DFT results

Cu3SbTe4 in Pmn21, (010) surface, 14.6 Å film
functional: HSE06 hybrid DFT
remark: doubtful: it includes the strain energy of another functional's geometry
surface energy: 0.32 J/m2